| Crystal | Symmetry | System | Theory | Remark | Result |
|---|---|---|---|---|---|
| Ti5Si3 | P63/mcm | Al migration by the vacancy mechanism, on Ti's site, paired with a vacancy of Ti | r²SCAN | - | magnetic moment of Al in the lowest-energy state 0.01 Bohr magnetons; relaxation volume in the lowest-energy state -7.8 Å³; closest Al-Si contact in the lowest-energy structure 2.55 Å; closest Al-Ti contact in the lowest-energy structure 2.74 Å |
| a-In–Ga–Zn–O with cation ratio In:Ga:Zn = 1:1:4 | - | In atom (with a share of the trapped electrons; neighbours O at 2.08, 2.11 and 2.12 Å; nearest metal In at 2.76 Å; 3.77 Å from the defect) at interstitial H (charge -1; as a hydroxyl; nearest metals Zn at 2.4 Å, Zn at 2.4 Å, Ga at 3.1 Å, In at 3.4 Å and Ga at 3.4 Å) | HSE06 ΔSCF on r2SCAN geometries | not checked against measurements; a learned potential made the glass; metals trap two of the electrons, and in HSE06 such forms are almost never as stable as charge +1; without the cell's charged background, about 0.2 eV higher per unit of positive charge | XPS chemical shift ΔEb of the In 3d level relative to its mean in the defect-free film -0.35 eV |
| Ge(100)-(2×1), with one Cl on each dimer atom | - | etch step (*Ge)2(*GeCl)GeCl + MeOH(g) → (*Ge)2(*GeCl)Ge(OCH3) + HCl(g) (MeOH replacing Cl), 1.28 nm² cell | r2SCAN+rVV10 | its k-points omit Γ, so the gap may be too wide | pre-reaction highest occupied energy level of the slab with respect to vacuum -6.41 eV; slab conduction band minimum (CBM) including surface states, relative to vacuum, before reaction -5.10 eV; highest occupied orbital energy ε_HOMO of the slab relative to E_vac (post-step, any volatile product removed) -6.18 eV; vacuum-referenced energy of the slab's lowest unoccupied state after reaction and desorption of any volatile product -4.85 eV |
| aqueous-phase oxidation of GeHF2-SiH3 (a model cluster for SiGe) with H2O2 at the Ge-Si bond | - | multistep oxidation in 1 M etchant with 3 extra explicit solvent waters | ωB97M-V/SMD//B3LYP-D4 | this method missed its lab check; in ωB97M-V/SMD it lies below a neighboring minimum, so is no barrier from that side | Gibbs free energy of the first transition state (Si-O bond formation and H transfer) relative to the separated reactants at 25 °C 44.8 kJ mol⁻¹; G_rel of transition state 2 (H transfer and Ge–Si bond rupture, 25 °C, zero at the isolated reactants) 44.5 kJ mol⁻¹ |
| a-InGaZnO4 (cooling rate 270 K/ps) | - | O atom (bonded to 1 Ga and 2 Zn; 3.57 Å from the defect) at an O vacancy (charge 0; the missing O was bonded to 2 In and 1 Zn; nearest metals Zn at 1.7 Å, In at 1.9 Å, In at 2.4 Å, Zn at 2.9 Å and Zn at 3.1 Å) | r²SCAN | such values missed their lab check; a learned potential made the glass | nuclear quadrupole coupling constant C_Q of ¹⁷O 5.19 MHz; EFG asymmetry parameter η 0.49 |
| product complex of the gas-phase ligand exchange Ir(acac)(cod) + SiH2Cl2 → Ir(cod)Cl + SiH2ClOC(CH3)(CHC(CH3)(O)) | - | singlet; acac: acetylacetonate, cod: 1,5-cyclooctadiene | PW6B95-D3(BJ)//ωB97X-D3(BJ) | not checked against measurements | ΔH_298 with respect to the isolated reactants -48.5 kJ mol⁻¹ |
| amorphous SiO2 with 4.1 OH per nm² | - | reaction [CH3O3S]* + Mo(CO)6 → [CH3O3S]Mo(CO)5* + CO at a full inhibitor layer of methanesulfonic acid (bound by MeSO3H + OH* → CH3SO3* + H2O; 3.4 per nm²), less one molecule per cell,, 1.45 nm² cell | r2SCAN+rVV10 | one patch of a glass that a learned potential made; the slab has a lower form | TS bond length of the reacting Mo–O pair 2.84 Å; TS bond length of the reacting Mo–C pair 3.03 Å |
| the reaction Ti(CH3)2Cp2* → Ti(CH3)Cp2* + CH3* on Si-terminated C49-TiSi2(021) (axes a < c < b) | - | - | r2SCAN+rVV10//rev-vdW-DF2 | the same calculation in rev-vdW-DF2 missed its lab check; only an estimate, as no saddle converged | Ea from the adsorbed reactant 0.33 eV; transition-state level on the energy profile, with the gas-phase reactant as zero -1.08 eV |